1. inverse spinel MnGa2O4 in P4_122, tetragonal: r2SCAN+U compression modulus 195 GPa
2. Sc4SeS4 in C2/m: DFT-r2SCAN compression modulus 73 GPa